First-principles data

rhombohedral Co₃CuNbTa (#160), +3% isotropic strain within the (0001) plane by HSE06 → density of electronic states g(E) within roughly 0.2 eV on either side of the Fermi level 0.393 states/eV per atom, E(ε) − E(0) 27.33 meV atom⁻¹, average in-plane normal stress (+ tensile, − compressive) 11.04 GPa